Calculated properties

Compound & Symmetry & Method & Result \\
\hline
NiMn(PO$_4$)$_2$ & R3 & r2SCAN+U shifted to the HSE06 gap & long-wavelength refractive index 2.01; optical dielectric constant 4.05; 589 nm refractive index 2.19; optical birefringence (λ → ∞) 0.040; birefringence (λ = 589 nm) 0.038; threshold energy for direct absorption of 1 per micrometer 2.30 eV \\
K$_2$Te$_4$O$_9$ & P2$_1$/c & r2SCAN shifted to the HSE06 gap & long-wavelength refractive index 1.96; optical dielectric constant 3.85; 589 nm refractive index 2.02; optical birefringence (λ → ∞) 0.166; birefringence (λ = 589 nm) 0.191; ν$_d$ 24 \\
Sr$_2$GaSbSe$_5$ & Cmc2$_1$ & r2SCAN+rVV10 shifted to the HSE06 gap & long-wavelength refractive index 2.85; optical dielectric constant 8.14; 589 nm refractive index 3.34; optical birefringence (λ → ∞) 0.162; birefringence (λ = 589 nm) 0.320; threshold energy for direct absorption of 1 per micrometer 1.99 eV \\
BiMnInO$_6$ (bismuth manganese indium oxide) & P$\bar{3}$1c & r2SCAN+U shifted to the HSE06 gap & long-wavelength refractive index 2.34; optical dielectric constant 5.49; 589 nm refractive index 2.48; optical birefringence (λ → ∞) 0.190; birefringence (λ = 589 nm) 0.215; ν$_d$ 12 \\
CsNa$_2$AgCl$_4$ (cesium sodium silver chloride) & Cmcm & r2SCAN+rVV10 shifted to the HSE06 gap & long-wavelength refractive index 1.67; optical dielectric constant 2.80; 589 nm refractive index 1.70; optical birefringence (λ → ∞) 0.013; birefringence (λ = 589 nm) 0.014; ν$_d$ 41 \\
Ca$_2$LaBiO$_6$ (calcium lanthanum bismuth oxide) & R$\bar{3}$ & r2SCAN shifted to the HSE06 gap & long-wavelength refractive index 1.97; optical dielectric constant 3.89; 589 nm refractive index 2.03; optical birefringence (λ → ∞) 0.014; birefringence (λ = 589 nm) 0.012; ν$_d$ 23 \\
Na$_3$LaNd$_2$Se$_6$ (sodium lanthanum neodymium selenide) & C2/m & r2SCAN+rVV10 shifted to the HSE06 gap & long-wavelength refractive index 2.38; optical dielectric constant 5.67; 589 nm refractive index 2.56; optical birefringence (λ → ∞) 0.132; birefringence (λ = 589 nm) 0.173; ν$_d$ 9.6 \\
Rb$_3$Tm$_2$BiTe$_6$ (rubidium thulium bismuth telluride) & C2/m & r2SCAN+rVV10 shifted to the HSE06 gap & long-wavelength refractive index 2.67; optical dielectric constant 7.14; 589 nm refractive index 3.02; optical birefringence (λ → ∞) 0.212; birefringence (λ = 589 nm) 0.361; ν$_d$ 5.2 \\